When an O atom (bonded to 2 In and 1 Ga; 2.79 Å from the defect) at an O vacancy (charge 0; the missing O was bonded to 3 In and 1 Ga; nearest metals In at 2.0 Å, Ga at 2.0 Å, In at 2.2 Å, In at 2.5 Å and Zn at 3.5 Å) in amorphous InGaZnO4 of low density (4.75 g/cm³) is calculated with r2SCAN (remark: not checked against measurements; a learned potential made the glass; with the core hole its sign may differ), the initial-state ΔBE(O 1s) vs. the O mean in the defect-free film is 0.04 eV and the initial-state contribution to the O 1s binding energy shift, referenced to the same atom with no defect present is 0.20 eV.